Simulation summary

At the r2SCAN meta-GGA level, Na2RhO2F (space group P-3m1) shows a V/N of 11 Å3/atom. According to r2SCAN+rVV10, CdZnGeSe4 (space group I-4) has a nearest-neighbour bond length d(Ge–Se) of 2.38 Å, a nearest-neighbour bond length d(Zn–Se) of 2.48 Å and a nearest-neighbour bond length d(Cd–Se) of 2.63 Å. According to r2SCAN+rVV10, Ta2PtSe6 (space group C2/m) has a Re ε_r at 633 nm wavelength of 11 and an ε″(633 nm) of 6.4. According to r2SCAN meta-GGA, Ca2Pt6As (space group C2/m) has a Fermi-level DOS including spin-orbit effects of 0.49 per eV per atom. At the r2SCAN+U level, olivine MnFeSiO4 shows a n(Mn 3d) per atom summed over filled states of 5.2, an occupied Mn 3d band center relative to the valence band maximum of -2.94 eV, a n(Fe 3d) per atom summed over filled states of 6.2, an occupied Fe 3d band center relative to the valence band maximum of -3.33 eV, a n(Si 3p) per atom summed over filled states of 0.9 and an occupied Si 3p band center relative to the valence band maximum of -6.12 eV. According to r2SCAN meta-GGA, Ca6Mg5Ag (space group Cmmm) has an ω_p of 4.63 eV, a root-mean-square Fermi velocity of 5.77 ×10⁵ m/s, a ρ_0λ product of 14.3 ×10⁻¹⁶ Ω m², an ω_p,min of 4.32 eV, a ħω_p (max) of 5.18 eV and a figure of merit ρλ along the optimal transport axis of 12.0 ×10⁻¹⁶ Ω m². At the r2SCAN+U level, SrNi2V2O8 (space group R-3) shows a Pugh's ductility index (B/G) of 1.89, a longitudinal sound velocity of 5.59 km s⁻¹, a transverse acoustic velocity of 3.12 km s⁻¹, a v_m of 3.47 km s⁻¹, a Debye temperature T_D of 452 K and a lower limit of lattice thermal conductivity of 1.3 W/m-K. According to r2SCAN meta-GGA, CaBiGa2O6 (space group R3) has a n(Ga 4p) per atom summed over filled states of 0.8, an occupied Ga 4p band center relative to the valence band maximum of -4.16 eV, a n(O 2p) per atom summed over filled states of 5.0 and an occupied O 2p band center relative to the valence band maximum of -2.67 eV. At the r2SCAN meta-GGA level, Ta5Pt3 (space group Cmmm) shows a DOS at the Fermi level of 0.73 per eV per atom. According to r2SCAN meta-GGA, HfV2Ni4As4 (space group Pm) has an average Bader volume of Hf of 13.0 Å³, an average Bader volume of V of 10.7 Å³, an average Bader volume of Ni of 12.4 Å³ and an average Bader volume of As of 19.1 Å³. According to r2SCAN meta-GGA, ScZrPd4Ga2 (space group P-6m2) has a nearest-neighbour bond length d(Pd–Ga) of 2.57 Å, a nearest-neighbour bond length d(Zr–Pd) of 2.84 Å and a nearest-neighbour bond length d(Sc–Pd) of 2.85 Å. According to r2SCAN meta-GGA, ZnPtF5 (space group C2/c) has a magnetic moment of 0.0 μB/atom.